First-principles data

Q: What does CCSD(T)//ωB97X-D3(BJ) give for dissociative electron attachment to gas-phase BCl2(NSi2H6) producing BCl2⁻ and NSi2H6 (remark: not checked against measurements)?
A: The thermochemical threshold energy at 0 K is 4.45 eV.

Task: estimate the r2SCAN-D4//ωB97X-D3(BJ) result for the electron-attachment-induced fragmentation of vapor-phase CH2FCl into CH2Cl⁻ and neutral F (remark: not checked against measurements).
Answer: thermochemical threshold energy at 0 K 4.07 eV

Q: What does PBE0-D3(BJ)//ωB97X-D3(BJ) give for dissociative ionization of gaseous Ni(CO)3(NH3) to Ni(CO)2(NH3)⁺ + CO + 2e⁻ by electron impact (remark: not checked against measurements; the double hybrid and the other functionals disagree)?
A: The thermochemical threshold energy at 0 K is 7.66 eV.

Task: estimate the CCSD(T)//ωB97X-D3(BJ) result for the gas-phase dissociative ionization e⁻ + CrO2I2 → CrO2I + I⁺ + 2 e⁻ (remark: not checked against measurements; some of this molecule's thresholds have a large triples correction; includes a large, rough spin-orbit shift; spin-contaminated).
Answer: thermochemical threshold energy at 0 K 12.53 eV

Task: estimate the B2GP-PLYP-D3(BJ)//ωB97X-D3(BJ) result for the gas-phase ion-pair formation e⁻ + InCl2(dmp) → InCl(dmp)⁺ + Cl⁻ + e⁻ (dmp: 3-dimethylaminopropyl) (remark: not checked against measurements).
Answer: thermochemical threshold energy at 0 K 6.49 eV

Q: What does B2GP-PLYP-D3(BJ)//ωB97X-D3(BJ) give for the process CHFCl2(g) + e⁻ → CFCl2(g) + H⁺(g) + 2e⁻ (remark: this method's mean absolute error is over its lab check's limit)?
A: The thermochemical threshold energy at 0 K is 17.61 eV.

Q: What does B2GP-PLYP-D3(BJ)//ωB97X-D3(BJ) give for the process GaF2(NH2)(g) + e⁻ → GaF(NH2)(g) + F⁺(g) + 2e⁻ (remark: not checked against measurements)?
A: The thermochemical threshold energy at 0 K is 22.79 eV.

Task: estimate the CCSD(T)//ωB97X-D3(BJ) result for the gas-phase ion-pair formation e⁻ + InMe(SiH3) → InMe⁺ + SiH3⁻ + e⁻ (remark: not checked against measurements).
Answer: thermochemical threshold energy at 0 K 7.06 eV